Calculated properties

crystal, symmetry, system, theory, remark, result
AlGaPt₁₀P₂, No. 47, +1.5% uniaxial deformation along [100], WC, -, computed bandgap energy 0.00 eV
Ni₂GeSi, No. 26, -, WC, -, DOS within ~0.2 eV of EF 0.292 states/eV per atom
AlGaAs2, P1, -, LDA, doubtful: it includes the strain energy of another functional's geometry, formation energy from the elements -0.40 eV per atom
Si₂CGe, No. 156, -, r2SCAN, -, DOS within ~0.2 eV of EF 0.180 states/eV per atom; mean magnitude of the group velocity on the Fermi surface 4.721 10⁵ m/s